Calculated properties

hexagonal Ga2Pt4HfY (No. 187) by PET-OMat-S (machine-learned potential) → elastic constant C44 44.47 GPa, Poisson's ratio (Hill average) 0.346, longitudinal speed of sound in a polycrystal 3.980 km/s, transverse speed of sound in a polycrystal 1.930 km/s, elastic Debye temperature 245.4 K
trigonal W2Ta3TiN6 (No. 156) by SevenNet-l3i5 (machine-learned potential) → elastic constant C44 94.31 GPa, Poisson's ratio (Hill average) 0.283
trigonal Na2TeF6 (No. 149) by WC → elastic constant C44 14.68 GPa, highest zone-centre vibration of the computed cell 492.1 cm⁻¹, Poisson's ratio (Hill average) 0.297, longitudinal speed of sound in a polycrystal 3.636 km/s, transverse speed of sound in a polycrystal 1.952 km/s, elastic Debye temperature 259.4 K
wurtzite mercury telluride (No. 186) by Stillinger-Weber (force field) → elastic constant C44 13.02 GPa, Poisson's ratio (Hill average) 0.347, longitudinal speed of sound in a polycrystal 2.759 km/s, transverse speed of sound in a polycrystal 1.336 km/s, elastic Debye temperature 138.4 K [measured: HgTe (F-43m): Poisson's ratio 0.35 (290 K, Hill average from single-crystal stiffnesses), longitudinal speed of sound 2.76 km/s (298 K); HgTe (zincblende, F-43m): Debye temperature 148 K (calorimetric, low-temperature limit)]
tetragonal AlIn2NAs2 (No. 119) by MACE-MPA-0 (machine-learned potential) → elastic constant C44 37.17 GPa, Poisson's ratio (Hill average) 0.332, Vickers hardness (empirical estimate) 4.468 GPa, longitudinal speed of sound in a polycrystal 4.745 km/s, transverse speed of sound in a polycrystal 2.382 km/s, elastic Debye temperature 282.5 K
trigonal Ni5Co2Fe3 (No. 156) by SevenNet-l3i5 (machine-learned potential) → elastic constant C44 69.70 GPa, Poisson's ratio (Hill average) 0.325
tetragonal Al5TaTi4 (No. 123) by SevenNet-l3i5 (machine-learned potential) → elastic constant C44 52.86 GPa, Poisson's ratio (Hill average) 0.370, longitudinal speed of sound in a polycrystal 5.661 km/s, transverse speed of sound in a polycrystal 2.574 km/s, elastic Debye temperature 339.9 K
tetragonal InY3Mg2 (No. 123) by PET-OMAD-S (machine-learned potential) → elastic constant C44 42.75 GPa, Poisson's ratio (Hill average) 0.307, longitudinal speed of sound in a polycrystal 4.018 km/s, transverse speed of sound in a polycrystal 2.122 km/s, elastic Debye temperature 238.0 K
SrLaAsS (R3m) by MACE-MPA-0+D3(BJ) (machine-learned potential) → elastic constant C44 46.92 GPa, Poisson's ratio (Hill average) 0.240, longitudinal speed of sound in a polycrystal 4.605 km/s, transverse speed of sound in a polycrystal 2.694 km/s, elastic Debye temperature 293.0 K
Sr2RhZn (R3m) by MACE-MPA-0 (machine-learned potential) → elastic constant C44 6.70 GPa, Poisson's ratio (Hill average) 0.289, longitudinal speed of sound in a polycrystal 2.944 km/s, transverse speed of sound in a polycrystal 1.604 km/s, elastic Debye temperature 166.1 K
LaPt4Au8 (I4/mmm) by MACE-MPA-0 (machine-learned potential) → elastic constant C44 31.00 GPa, Poisson's ratio (Hill average) 0.394
In2GaPSb2 (I-4m2) by PET-MAD-S 1.6 (machine-learned potential) → elastic constant C44 34.87 GPa, Poisson's ratio (Hill average) 0.283, Vickers hardness (empirical estimate) 3.886 GPa, longitudinal speed of sound in a polycrystal 3.987 km/s, transverse speed of sound in a polycrystal 2.194 km/s, elastic Debye temperature 235.1 K